DFT results

Q: What does r2SCAN meta-GGA give for the (111) surface plane of tantalum mononitride (TaN) (space group Fm3̄m) (17.8 Å slab, cut between atomic planes 1.27 Å apart, with Ta outermost on one side and N on the other, reconstructed in a cell of 3.11 × 5.38 Å, on the side cut with N outermost, for the outermost N atom) (remark: in r2SCAN the structure is unstable, or nearly so, even before it's strained; may depend on the slab's thickness; the slab may have begun to change phase, so it may depend on the thickness; the clean faces are a reconstruction, which may need heat to form; the slab has begun to turn into another phase)?
A: The Bader charge is -1.48 e and the shortest N-Ta distance is 1.943 Å.

Q: What does r2SCAN meta-GGA give for the (210) surface of LiF (space group Fm-3m) (16.1 Å slab, cut between atomic planes 0.89 Å apart, with Li and F outermost on both sides, reconstructed in a cell of 3.99 × 8.92 Å, for the Li atom 1.71 Å below the outermost atom)?
A: The Bader charge is 0.91 e and the shortest Li-F distance is 1.918 Å.